Simulation summary

RPBE predicts that ordered AlP0.25As0.75 (Pmm2, no. 25) (biaxial ε∥ = +0.75%, (001) plane) has a harmonic average of the effective mass of holes over crystal directions of 0.256 m_0, a strain energy of 0.870 meV atom⁻¹ and an average of the two in-plane principal stresses (tension taken as positive) of 0.807 GPa.